Formula & Case & Theory & Remark & Net Hf growth per cycle (400 °C) [atoms/nm²] & Net Si growth per cycle (400 °C) [atoms/nm²] \\
\hline
thermal ALD of HfSi on Si-terminated HfSi(210) (axes b < c < a) from Hf(CH3)2Cp2, then SiH2I2 & doses: 10 Pa for 2 s then 100 Pa for 10 s, with 5 s purges & a mean-field microkinetic model on rev-vdW-DF2 (worse than guessing on published processes) & this model missed its lab check; the model has no sink for the precursor's carbon, so any that stays limits growth; no growth of HfSi, with solid SiC favoured; that may be false, as this functional puts deposition too far uphill & 0.00 & 0.00 \\